Computed values

We ran PBE+D3(BJ) on ZrSSe (P-3m1) and found that its formation energy is -1.50 eV/atom.
We ran DFT (LDA) on SnSrTi2O6 (Fm-3m) and found that its formation energy is -3.10 eV/atom.
We ran DFT-PBEsol on AlIn (P4/mmm) and found that its formation energy is 0.15 eV/atom.
When Ag2CuHgAs2S6 (P1) is calculated with DFT (LDA), the formation energy is -0.22 eV/atom.
We ran DFT-PBEsol on Y3Sc2Al3N8 (Cm) and found that its formation energy is -1.55 eV/atom.
When HfZr3Se8 (P-43m) is calculated with DFT-r2SCAN, the formation energy is -1.28 eV/atom.
When Mn6ZnSnC2 (P4/mmm) is calculated with DFT-PBEsol, the formation energy is -0.08 eV/atom.
We ran DFT-PBE on Co2NiSi2 (P-4c2) and found that its formation energy is -0.13 eV/atom.
We ran MACE-MPA-0 (machine-learned potential) on VReS3Te (P3m1) (remark: doubtful: it includes the strain energy of another functional's geometry) and found that its formation energy is -0.39 eV/atom.
When Ge2SbGaS5 (P3m1) is calculated with DFT (LDA) (remark: doubtful: it includes the strain energy of another functional's geometry), the formation energy is -0.41 eV/atom.
We ran DFT (LDA) on SiC (P3m1) and found that its formation energy is 0.47 eV/atom. As measured, SiC (cubic, F-43m) has a formation enthalpy of -66.9 kJ/mol (298 K).
When ZrCu5 (F-43m) is calculated with PET-OMat-S (machine-learned potential), the formation energy is -0.13 eV/atom.
When W3Mo5N8 (Cm) is calculated with PET-OMat-S (machine-learned potential), the formation energy is -0.42 eV/atom.
When BaSrZr2O6 (Amm2) is calculated with DFT (LDA), the formation energy is -3.66 eV/atom.
When Mo3S4Se2 (P-3m1) is calculated with rVV10, the formation energy is -0.60 eV/atom.
We ran DFT-PBEsol on AgCuPt (P3m1) and found that its formation energy is -0.04 eV/atom.
When VTaGe2 (Pmm2) is calculated with DFT-PBEsol, the formation energy is -0.21 eV/atom.
We ran DFT-PBEsol on HfSi2C3 (P3m1) and found that its formation energy is -0.08 eV/atom.
When Ru2GeSi (P21/m) is calculated with PET-OMat-S (machine-learned potential), the formation energy is -0.38 eV/atom.
When Ca3LaGe8 (P-4m2) is calculated with DFT-r2SCAN, the formation energy is -0.53 eV/atom.
When Mg3Cd3S5Se (P3m1) is calculated with PBE+D3(BJ) (remark: doubtful: it includes the strain energy of another functional's geometry), the formation energy is -1.08 eV/atom.
When Cu2SbCl (P3m1) is calculated with PBE+D3(BJ), the formation energy is 0.01 eV/atom.
We ran DFT (LDA) on LiGe3P3 (Pmc21) and found that its formation energy is -0.19 eV/atom.
When ilmenite-type ZnGeO3 is calculated with DFT-PBE (remark: doubtful: it includes the strain energy of another functional's geometry), the formation energy is -1.53 eV/atom.